Calculated properties

r2SCAN meta-GGA run on cubic In2O3, C_In, C2-symmetry indium site, net defect charge +1, carbon relaxes away from the substitutional position, effectively an interstitial adjacent to a vacancy (remark: rough, as an atom is too loosely held to be harmonic) finished: C self-force constant along the softest principal axis = 23.8 eV/Å², on-site IFC of C (intermediate axis) = 56.5 eV/Å², largest eigenvalue of the on-site force-constant matrix of C = 69.7 eV/Å²
r2SCAN meta-GGA run on corundum (Al2O3), C_Al, relaxed off-site C configuration, +1 charge state finished: C self-force constant along the softest principal axis = 22.2 eV/Å², on-site IFC of C (intermediate axis) = 67.9 eV/Å², largest eigenvalue of the on-site force-constant matrix of C = 67.9 eV/Å²
r2SCAN meta-GGA run on β-Si3N4 (space group P63/m), C_Si, relaxed off-site C configuration, -2 charge state finished: C self-force constant along the softest principal axis = 21.3 eV/Å², on-site IFC of C (intermediate axis) = 23.6 eV/Å², largest eigenvalue of the on-site force-constant matrix of C = 31.6 eV/Å²
r2SCAN meta-GGA run on zinc-blende BN, C_B, charge state q = 0, spin S = 1/2 finished: C self-force constant along the softest principal axis = 19.5 eV/Å², on-site IFC of C (intermediate axis) = 44.2 eV/Å², largest eigenvalue of the on-site force-constant matrix of C = 44.2 eV/Å²